DFT results

Compound & Symmetry & Functional & Result \\
\hline
copper zirconium sulfide (Cu$_{4}$Zr$_{7}$S$_{16}$) & R3m & r²SCAN & electron mass (in the ab plane) 0.45 m_e; electron mass (along c) 0.34 m_e \\
zinc ruthenium chloride (ZnRuCl$_{6}$) & C2/m & r2SCAN+rVV10 & electron mass (along [101]) 2.6 m_e; electron mass (along [10−1]) 6.5 m_e; electron mass (along b) 28 m_e \\
ReCs$_{2}$ClF$_{6}$ & C2/m & r²SCAN & electron mass (along b) 3.3 m_e; electron mass (along a) 8.3 m_e \\
Ba2CaZn3F12 & R-3m & r²SCAN & electron mass (in the ab plane) 0.52 m_e; electron mass (along c) 0.54 m_e \\
IrTaP$_{3}$O$_{12}$ & P1 & r²SCAN & electron mass (at 17° from [01−1]) 10 m_e; electron mass (at 15° from the normal to the bc plane) 24 m_e; electron mass (at 11° from [011]) 48 m_e \\
barium strontium silver phosphide (BaSrAg$_{2}$P$_{2}$) & P-3m1 & r2SCAN+rVV10 & electron mass (in the ab plane) 0.57 m_e; electron mass (along c) 9.3 m_e \\
Sn$_{2}$GeS$_{4}$ & P2$_{1}$/c & r2SCAN+rVV10 & electron mass (at 10° from c) 0.31 m_e; electron mass (along b) 0.74 m_e; electron mass (at 10° from the normal to the bc plane) 1.3 m_e \\
C$_{14}$H$_{15}$NO & Pc & r2SCAN+rVV10 & electron mass (along b) 0.79 m_e; electron mass (along c) 2.5 m_e \\
lithium thallium iodide (LiTlI$_{4}$) & I-4 & r2SCAN+rVV10 & electron mass (in the ab plane) 0.74 m_e; electron mass (along c) 1.3 m_e \\
orthorhombic USr2RbS5 & Immm, #71 & r2SCAN+rVV10 & electron mass (along a) 2.8 m_e; electron mass (along c) 5.5 m_e; electron mass (along b) 8.6 m_e \\
In$_{2}$ZnTeS$_{3}$ & P2/m & r2SCAN+rVV10 & electron mass (along b) 0.21 m_e; electron mass (at 6° from a) 0.28 m_e; electron mass (at 6° from the normal to the ab plane) 0.29 m_e \\
magnesium nickel oxide (MgNiO$_{2}$) & P4/mmm & r2SCAN+U & electron mass (in the ab plane) 1.2 m_e; electron mass (along c) 1.4 m_e \\
C17H8Br2F4O2 & P-1 & r2SCAN+rVV10 & electron mass (along a) 1.7 m_e; electron mass (at 4° from the normal to the ac plane) 8.1 m_e \\
UPO$_{4}$F & Pnma & r2SCAN+U & electron mass (along b) 41 m_e; electron mass (along a) 47 m_e \\
C$_{10}$H$_{16}$Ag$_{2}$Br$_{4}$N$_{4}$ & P2$_{1}$/c & r2SCAN+rVV10 & electron mass (along b) 2.7 m_e; electron mass (at 8° from [101]) 5.9 m_e; electron mass (at 14° from [10−1]) 16 m_e \\
LiCdWF8 & I-4 & r2SCAN+U & electron mass (in the ab plane) 4.9 m_e \\